| Compound | Symmetry | System | Functional | Remark | Result |
|---|---|---|---|---|---|
| 4H-SiC | - | pair made of B incorporated on the Si sublattice and Mg incorporated on the Si sublattice (B(Si)–Mg(Si)), 4H polytype, charge 0, spin 3/2, on the quasi-cubic site of Si and the quasi-cubic site of Si, about C1 symmetry, nucleus: C with 1 B at 1.77 Å and 3 Si at 1.89 to 1.90 Å, 2.62 Å from the atom with the most spin | HSE06 | the ground state is unsure | isotropic ¹³C hyperfine coupling a 17.9 MHz; axial ¹³C hyperfine coupling b (A∥ = a + 2b) 3.35 MHz; net spin on the atom (in its Voronoi cell) 0.106 electrons; net s spin on the atom (in its PAW sphere) 0.009 electrons; net p spin on the atom (in its PAW sphere) 0.060 electrons |
| C | Fd-3m, no. 227 | pair made of a substitutional Ge dopant and a substitutional O dopant (Ge(C)–O(C)), charge +1, spin 1/2, about Cs symmetry, nucleus: C with 4 C at 1.53 to 1.55 Å, 2.33 Å from the atom with the most spin | DD-PBE0 on HSE06 geometries | - | isotropic ¹³C hyperfine coupling a 28.2 MHz; axial ¹³C hyperfine coupling b (A∥ = a + 2b) 3.65 MHz; net spin on the atom (in its Voronoi cell) 0.030 electrons |